{"formula": "Te2W", "sg": "P-6m2", "xc": "r2SCAN+rVV10", "formation energy [eV/atom]": -0.07, "lab value": "Te2W (Pmn21): formation enthalpy -38 kJ/mol (single crystal, 298.15 K, fluorine combustion calorimetry)"}
{"formula": "stannite-type Cu2GeTe4Zn", "xc": "r2SCAN+rVV10", "rms displacement at 298 K (Te, c) [Å]": 0.103, "rms displacement at 298 K (Te, perpendicular to c) [Å]": 0.103}
{"formula": "Al6C3N2", "sg": "R-3m", "xc": "HSE06 + SOC", "undoped conductivity over relaxation time (300 K) [×10¹⁸ per Ω m s]": 0.0043, "undoped conductivity over relaxation time (600 K) [×10¹⁸ per Ω m s]": 0.41, "undoped conductivity over relaxation time (900 K) [×10¹⁸ per Ω m s]": 2.1}
{"formula": "AlGaSeTe3Zn", "sg": "P1", "case": "holes", "xc": "HSE06 + SOC", "highest power factor over relaxation time (with a coefficient of at least 100 microvolt per K, 300 K) [×10¹⁰ W/(m K² s)]": 4.7, "highest power factor over relaxation time (with a coefficient of at least 100 microvolt per K, 600 K) [×10¹⁰ W/(m K² s)]": 24}